| Formula | Space group | Case | Functional | Remark | Surface energy [J/m2] |
|---|---|---|---|---|---|
| HfTi3N | C2/m | (22-1) surface | r²SCAN | - | 2.11 |
| Mn-Pt-Cu compound MnPt₄Cu₃ | I4/mmm | (001)-oriented surface | r²SCAN | - | 1.91 |
| TaSi | Cmcm | (111) surface | r²SCAN | - | 1.21 |
| zinc technetium oxide (Zn₁₅TcO₁₆) | Cm | (010)-oriented surface | r²SCAN | - | 1.06 |
| GdV2O4 | Fddd | (20-1) surface | r2SCAN+U+rVV10 | may be polar | 1.78 |
| titanium molybdenum boride (Ti₃Mo₃B₄) | Amm2 | (122)-oriented surface | r²SCAN | - | 3.01 |
| Al₂CaO₄-II | - | (101̄)-oriented surface | r²SCAN | - | 1.49 |
| CaNb2Ir2 | I4/mmm | (105) surface | r2SCAN+rVV10 | - | 2.02 |
| Pt-Cu-Al compound Pt₂CuAl | P4/mmm | (112)-oriented surface | r²SCAN | - | 1.94 |
| uranium boride (UB₁₂) | Fm3̄m | (110)-oriented surface | r²SCAN | - | 3.33 |
| Zr-Zn compound Zr₁₃Zn₂ | P1̄ | (011̄)-oriented surface | r²SCAN | - | 1.76 |
| Ag2Te2Se | R-3m | (100) surface | r2SCAN+rVV10 | - | 0.44 |